crystal, symmetry, theory, remark, enthalpy of formation [eV per atom], experiment
Hf2ZrS4Se2, P3m1, rVV10, -, -1.6, -
AgCu2AuSn2, "I4mm, no. 107", PBEsol+D3, doubtful: it includes the strain energy of another functional's geometry, -0.1, -
NaVTe3, C2221, vdW-DF-cx, doubtful: it includes the strain energy of another functional's geometry, -0.4, -
Ca2AgIn, "P4/mmm, no. 123", LDA, doubtful: it includes the strain energy of another functional's geometry, -0.4, -
RuRh3, "Pmmm, no. 47", BEEF-vdW, -, 0.0, -
zinc selenide, "I4/m, no. 87", r²SCAN, -, -0.7, ZnSe (F-43m): formation enthalpy = -163 kJ/mol (298 K)
ordered Hf0.5Ti0.5GeO4, "Cmmm, no. 65", r²SCAN, -, -2.6, -
CdCo2O3, "P3m1, no. 156", HSE06, not the ground state, -1.3, -
HfTaZnGa, I-4m2, RPA@r2SCAN, -, -0.2, -
orthorhombic LaInO3, Pnma, r2SCAN+D3(BJ)-ATM, doubtful: it includes the strain energy of another functional's geometry, -2.8, -
Ir3PtRh4, "R-3m, no. 166", HSE06, -, 0.0, -
Rb2HgTe, Fm-3m, PET-OMat-S (machine-learned potential), -, -0.8, -
ZnSnTe2, "R-3m, no. 166", BEEF-vdW, -, -0.2, -
LiRh2NiC, "P4/mmm, no. 123", MS1, -, 0.0, -
Ga4Al2PSb5, "P3m1, no. 156", PET-OMat-S (machine-learned potential), -, -0.2, -
MgScHf2N, "P4/mmm, no. 123", LDA, -, -0.9, -
ordered In0.6Ga0.2Al0.2As, "Cm, no. 8", GGA-PBEsol, -, -0.3, -
BAlNAs, "R3m, no. 160", GGA-PBEsol, -, -0.2, -
Bi3SbSe6, "Pm, no. 6", PET-MAD-S 1.6+D3(BJ) (machine-learned potential), -, -0.4, -
Ti2NbGeSi5, "C2, no. 5", HSE06, -, -0.6, -
Ir2Si3Ge, Pm, GGA-PBEsol, -, -0.4, -
Mg2RuAl, P63/mmc, GGA-PBEsol, -, -0.2, -
TiMoAl2, Imm2, MACE-MPA-0 (machine-learned potential), -, -0.3, -
ScAgGa, "Imm2, no. 44", PET-OMat-S (machine-learned potential), -, -0.5, -
BaSn3Te4, Pm-3m, r²SCAN, -, -0.6, -
GaAlPN, "P3m1, no. 156", LDA, doubtful: it includes the strain energy of another functional's geometry, -0.6, -
LiCuIn2Se4, "I-42m, no. 121", GGA-PBEsol, -, -0.6, -
LuCoSi, P4/nmm, vdW-DF, doubtful: it includes the strain energy of another functional's geometry, -0.6, -
ordered GeS1.5Te0.5, "Pm, no. 6", PET-OMat-S (machine-learned potential), doubtful: it includes the strain energy of another functional's geometry, -0.1, -
ordered Cs0.5Rb0.5SrP, "P4mm, no. 99", HSE06, -, -0.8, -
ordered Al0.5In0.5P0.25As0.25Sb0.5, "Cm, no. 8", GGA-PBEsol, -, -0.2, -
RuPdNi2, P4/mmm, r2SCAN-L, "doubtful: a missing or small moment may come from starting with too little spin, or none", 0.2, -